DFT results

compound	space group	method	result
SrRhPdSb2	P4/nmm	r²SCAN	crystal density 7.90 g/cm3
Hf2CrNi	P4/mmm	r²SCAN	abs(m_spin) on Hf (SOC) 0.19 Bohr magnetons; abs(m_spin) on Cr (SOC) 2.04 Bohr magnetons; net μ_spin (SOC) 1.48 μB per formula unit
Hf3CuO	Cmcm	r²SCAN	unscreened plasma frequency 3.50 eV; root-mean-square Fermi velocity 3.11 ×10⁵ m/s; electrical resistivity times electron MFP 14.0 ×10⁻¹⁶ Ω m²; smallest intraband plasma frequency 2.55 eV; maximum plasma frequency 4.78 eV; product of resistivity and electron mean free path along the most favourable axis 8.26 ×10⁻¹⁶ Ω m²
Sr2IrAl3	P6_3/mmc	r²SCAN	Re ε_r at 633 nm wavelength 5.2; imaginary part of the dielectric constant at a wavelength of 633 nm 16